Formula; Space group; Case; Method; Remark; Result; experimental value
hexagonal Fe3V4Hf3Si6; P-62m; -; GGA-PBE; -; "a 7.375 Å; unit-cell parameter c 4.914 Å"; -
hexagonal TaSiC2; P6_3mc; -; MACE-MPA-0 (machine-learned potential); -; V/N 12.5 Å³/atom; -
rhombohedral AlGaN2; R3m; uniaxial strain ∥ [11-20]: -1.5%; SevenNet-0+D3(BJ) (machine-learned potential); -; V/N 10.9 Å³/atom; -
B2 ZnAu; -; P = 12 GPa; r²SCAN; -; theoretical Eg 0.00 eV; ZnAu (CsCl type, Pm-3m) at ambient pressure: band gap = 0 eV (a metal, no gap)
rhombohedral MoNb3O6; R3; -; PET-OMat-S (machine-learned potential); -; V/N 11.9 Å³/atom; -
orthorhombic SiCN2H5BrCl2; Pmm2; P = 2 GPa; LDA; -; theoretical Eg 0.80 eV; -
cubic ZnMg3S4; Pm-3m; -; GGA-PBE; -; V/N 17.9 Å³/atom; -
glaserite-type Cr2NaK3O8; -; -; LDA; doubtful; hole effective mass (harmonic mean over directions) 4.251 m₀; -